First-principles data

Crystal  Symmetry  System  Method  Theoretical band gap Eg [eV]
RuRhPt4Al6  I4/mmm  -  HISS  0.00
cadmium silver gallium telluride (Cd2AgGaTe4)  I-42m, No. 121  on the lattice of Mg2AgGaTe4  MN15-L  1.09
scandium indium gallium nitride (Sc2In2GaN5)  R-3m, No. 166  -  TASK  2.57
Ba1 La1 Na1 O6 W1  F-43m, No. 216  -  B1WC  3.80